At the rev-vdW-DF2 level, atomic H adsorbed on Si-terminated C54-TiSi2(111) precovered with 1.7 C6H6 per nm² (1.82 nm² cell) shows an adsorbate net charge from Bader charge analysis of -0.60 e, an adsorption-induced work function change of 0.00 eV and a highest harmonic wavenumber of the adsorbate of 1375 cm^-1.
At the RPBE level, an individual Os atom on the (111) surface of Al (remark: the same calculation in r2SCAN+rVV10 missed its lab check on metal adatoms; it's partly embedded in the top layer) shows a ΔE$_{ads}$ from the free atom (negative = exothermic) of -5.733 eV.
At the r2SCAN on HSE06 geometries level, substitutional La on the Hf site next to a vacant O site in hafnon (HfO$_{4}$Si) (charge 0, spin 1/2, about Cs symmetry, nucleus: O with 1 Si at 1.61 Å and 2 Hf at 2.21 to 2.25 Å, 1.61 Å from the atom with the most spin) (remark: this charge is never the stable one) shows a ¹⁷O C$_{Q}$ of 3.43 MHz and a Voronoi atomic spin population ρ of 0.089 electrons.
At the ωB97X-D3(BJ) level, the gas-phase abstraction reaction (EtCp)Rh(CO)2 + OH → Rh(cyclo[C(CH$_{2}$CH$_{2}$)CHCHCHCH])(CO)$_{2}$ + H$_{2}$O shows a Hirshfeld atomic charge of rhodium in product 1 of 0.21 e, a newly formed O–H bond distance in product 2 of 0.96 Å, a Mayer bond order of the new O-H bond in the second product of 1.00 and a Hirshfeld atomic charge of O in the second reaction product of -0.33 e.
At the r2SCAN+rVV10 level, the reaction O-H* + Cu(hfac)(vtms) → O-Cu(vtms)* + Hhfac (first ligand exchange; vtms = vinyltrimethylsilane) on hydroxylated α-Al2O3(0001), with 15.3 bridging OH per nm² (1.37 nm² cell) shows a newly formed Cu–O bond distance in the final state of 1.88 Å.
According to HSE06 on r2SCAN geometries, an O atom (bonded to 3 Ga; 2.97 Å from the defect) at an O vacancy holding two H (charge 0; as two H on metals; the missing O was bonded to 2 Ga and 2 Zn; nearest metals Ga at 2.2 Å, Ga at 2.4 Å, Zn at 2.5 Å, Zn at 2.6 Å and Ga at 3.6 Å) in amorphous Ga-Zn oxide (Ga:Zn = 2:1) (remark: such values missed their lab check; a learned potential made the glass; the sign means little, as η is near 1) has a ¹⁷O quadrupole coupling C_Q (eQV_zz/h) of 4.87 MHz.
According to r2SCAN+rVV10//rev-vdW-DF2, the reaction (CH3)3CNH2* → (CH3)3CNH* + H* on Mo(110) precovered with 1.8 CH2CHCHCH2 per nm² (1.12 nm² cell) (remark: the same calculation in rev-vdW-DF2 missed its lab check on clean surfaces' barriers; the layer has a lower arrangement that the search missed) has an intrinsic activation energy of the surface step, from the adsorbed reactant of 0.67 eV and a change in transition-state energy from the clean surface, with both energies relative to the gas of 0.20 eV.
At the r2SCAN ΔSCF on r2SCAN+rVV10 geometries level, a Si atom (bonded to C and 3 Cl) of intact adsorbed SiMeCl3 on Ru(0001), with a quarter layer of O in hcp hollows (2×2) (coverage 0.99 per nm²) (remark: its lab check passed, but had no case like this; at best metastable, as a reacted form is lower) shows a binding energy of the Si 2p3/2 photoemission line (zero at the Fermi level, calibrated using one measured line) of 102.83 eV.
At the ωB97M-V//ωB97X-D3(BJ) level, the gas-phase dissociative ionization e⁻ + Hf(vinyl)(NMe2)3 → Hf(vinyl)(NMe2)2⁺ + NMe2 + 2 e⁻ (remark: not checked against measurements) shows a thermochemical threshold at 0 K of 9.60 eV.
According to rev-vdW-DF2, an ordered monolayer of the sulfonic acid C6H6O3S (R-SO3H → RSO3* + H*, R = phenyl, H* on a surface anion) on bare tetragonal SrTiO3(001), SrO-ended (4.95 molecules per nm², 3 per cell) (remark: this kind of calculation missed its lab check; includes a rearrangement of the surface) has a monolayer thickness (top atom of the uncoated surface to top atom of the molecules, excluding H) of 7.2 Å.
At the r²SCAN level, an O atom (bonded to 2 Ga and 1 Zn; 3.87 Å from the defect) at interstitial H (charge +1; as a hydroxyl; nearest metals Zn at 2.5 Å, Ga at 2.5 Å, Zn at 2.5 Å, Zn at 2.6 Å and Ga at 2.8 Å) in a-Ga-Zn-O (cation ratio Ga:Zn = 1:1) (remark: such values missed their lab check; a learned potential made the glass; includes a lasting rearrangement of the glass) shows a ¹⁷O quadrupole coupling C_Q (eQV_zz/h) of 4.05 MHz and an EFG tensor asymmetry of 0.54.
According to r2SCAN+rVV10, the reaction In-O + H2 → In-H + H-O of one molecule with one In-O bond in glassy In$_{2}$O$_{3}$ (at one 2.05 Å bond picked for a low product, with the attacked In bonded to 5 O, and the leaving O to 3 In at angles of 100° and 141° to the bond, at the transition state) (remark: a learned potential made the glass; reducing the cations instead may be far more favourable; the attacked bond doesn't fully break) has a Bader effective charge of the In being attacked of 1.89 e, a net Bader charge on the departing O of -1.20 e, a Bader charge of the molecule's attacking hydrogen of -0.32 e and an atoms-in-molecules (AIM) net charge of the transferred hydrogen of 0.34 e.
According to ωB97M-V/SMD//B3LYP-D4 with no outer waters, the aqueous conversion of [Zr(C7H5O3)(OH)3(H2O)2] (distorted octahedral, singlet, ligand bound by 1 carboxyl O, protonated at phenolic O) to [Zr(C7H4O3)(OH)2(H2O)2] (octahedral, singlet, ligand bound by 1 carboxyl O and 1 phenolic O) (balanced by liquid water; ligand, in any protonation state: salicylate) (remark: not checked against measurements) has a standard Gibbs energy change at 25 °C of -4.3 kJ mol⁻¹.
According to HSE06 ΔSCF on r2SCAN+rVV10 geometries, a C atom (bonded to 3 H and C; 3.5 Å above the adsorbate-free surface's top heavy atom; one of 3 alike) of intact adsorbed Si(OEt)4 on bare β-Si3N4(0001) (coverage 0.67 per nm²) (remark: not checked against measurements; the surface is metastable, as it has a lower form; partly dissociated, with a bond stretched by over 18%) has a C 1s CLS referenced to C bonded to 3 H and C in the free Si(OEt)4 molecule of 0.36 eV.
According to optB88-vdW//rev-vdW-DF2, the NiSi(010) surface step CH$_{3}$CH(CH$_{3}$)NC(CH$_{2}$)NCH(CH$_{2}$)CH$_{2}$(ad) → CH$_{3}$C(CH$_{3}$)NC(CH$_{2}$)NCH(CH$_{2}$)CH$_{2}$(ad) + H(ad) (Ni/Si-terminated, cell edges b < a < c) (remark: the same calculation in rev-vdW-DF2 missed its lab check) has an intrinsic activation energy of the surface step, from the adsorbed reactant of 1.04 eV.
According to r2SCAN+rVV10, a free-standing Hf$_{0.5}$Zr$_{0.5}$O$_{2}$ slab (parent phase: polar orthorhombic Pca21, orientation: (111), cation layers: 5) (polar axis c, Hf and Zr in alternate planes, with 2 × (OH⁻ added on the positive face and H⁺ added on the negative face) per 45 Å² cell) (remark: not checked against measurements) has a relaxation of the metal-layer spacing d_4,5 compared with the bulk crystal (first layer on the positive side of the polarization) of -0.7 %.
According to rev-vdW-DF2, a bilayer of GaSe-type GaInSe2 (Se-Ga-In-Se from the bottom) on ZrSe2 sliding from AbC AbbA to AbC BccB stacking (sites lettered from the bottom, anions in capitals, strained to a common lattice) (remark: not checked against measurements; sensitive to the choice of valence shells) has an interlayer binding energy (in AbC AbbA stacking) of 18.19 meV/Å², a per-cell sliding energy barrier out of AbC AbbA stacking of 30.24 meV per unit cell, an activation energy for interlayer sliding per unit area from AbC AbbA stacking of 2.375 meV/Å^2, a sliding barrier height leaving AbC BccB stacking of 6.15 meV per unit cell and a peak interlayer shear stress (out of AbC AbbA stacking) of 456 MPa.
According to HSE, substitutional Ca on the Hf site in monoclinic HfO$_{2}$ [P2$_{1}$/c, #14] (charge -1, spin 1/2, about C1 symmetry, nucleus: Ca with 7 O at 2.20 to 2.41 Å, part of the defect, 2.28 Å from the atom with the most spin) (remark: this charge is never the stable one) has a C$_{Q}$(⁴³Ca) of -1.74 MHz, an asymmetry parameter of the electric-field-gradient (EFG) tensor of 0.49, a Voronoi atomic spin population ρ of -0.002 electrons, a s contribution to the site's PAW-sphere spin magnetisation of -0.001 electrons and a d-orbital spin population in the atom's PAW sphere of -0.002 electrons.
According to r2SCAN+rVV10, the reaction HBr(g) → HBr(surface, split or whole) on initially clean GaAs(110) with 0.7 adsorbed HBr molecules per nm² (1.35 nm² cell) (remark: this method missed its lab check on metals) has an average reaction energy from zero to this coverage of -1.46 eV.
At the PBEsol on HSE06 geometries level, Ga on Si's site next to interstitial Na in alpha-quartz SiO2 [P3221] (charge +1, spin 1/2, about C1 symmetry, nucleus: Si with 4 O at 1.60 to 1.62 Å, 3.68 Å from the atom with the most spin) (remark: HSE06, which gave the structure, may spread the hole too far) shows a Voronoi atomic spin population ρ of 0.000 electrons.
At the r²SCAN level, a Ga atom (bonded to 4 O; 3.54 Å from the defect) at an O vacancy holding one H (charge -1; as H on metal; the missing O was bonded to 3 Ga; nearest metals Ga at 1.7 Å, Ga at 1.7 Å, Ga at 1.7 Å, Ga at 3.5 Å and Ga at 3.7 Å) in amorphous 1:4:1 indium-gallium-zinc oxide (remark: not checked against measurements; a learned potential made the glass; metals trap two of the electrons, and in HSE06 such forms are almost never as stable as charge +1; without the cell's charged background, about 0.2 eV higher per unit of positive charge; with the core hole its sign may differ) shows a Ga 1s binding energy shift without final-state effects, relative to the Ga average in the defect-free film of -0.35 eV and a Ga 1s binding energy shift in the initial-state approximation, relative to the same atom without the defect of -0.26 eV.
At the harmonic transition-state theory on r2SCAN+rVV10//rev-vdW-DF2 level, the reaction CH3CH2CH2CH* → CH3CH2CH2C* + H* on Rh(100) (remark: the same calculation in rev-vdW-DF2 missed its lab check on barriers) shows a lg(k$_{fwd}$/s⁻¹) at 200 °C of 13.0, a lg(k$_{fwd}$/s⁻¹) at 300 °C of 13.1, a lg(k$_{fwd}$/s⁻¹) at 400 °C of 13.1 and a log10 of the reverse rate constant in s⁻¹ at 300 °C, per site at unit coverages of 4.7.
According to LAK ΔSCF on r2SCAN geometries, an O atom (bonded to 2 Si at 1.68 to 1.71 Å and 1 Ti at 2.54 Å; 2.3 Å from the defect's centre; 2.3 Å into the amorphous SiO2 from the electrode's outer plane) at an O vacancy (2.0 Å into the amorphous SiO2 from the electrode's outer plane) in a stack of metal-insulator-metal stack (amorphous SiO$_{2}$, TiN(001) electrodes, O excess of 1.7 atoms/nm²) (remark: atoms' shifts narrowly missed their lab check; one small model of the interface; the oxide's binding energies are probably too high) has an O 1s CEBE (zero at E$_{F}$, scale calibrated to one measured line) of 532.66 eV.
According to LAK ΔSCF on r2SCAN geometries, an O atom (of a hydroxyl; neighbours Zn at 2.00 Å (which has 5 O), In at 2.15 Å (5 O); H at 0.987 Å; 0.99 Å from the defect) at an O vacancy holding two H (charge +2; as one H on metal and a hydroxyl; the missing O was bonded to 2 In and 1 Zn; nearest metals Zn at 1.9 Å, In at 2.0 Å, In at 2.0 Å, In at 3.2 Å and Zn at 3.9 Å) in a-In-Zn-O (cation ratio In:Zn = 1:2) (remark: a learned potential made the glass; without the cell's charged background, about 0.2 eV higher per unit of positive charge) has an O 1s core-level binding energy shift relative to the O average in the defect-free film of 1.00 eV.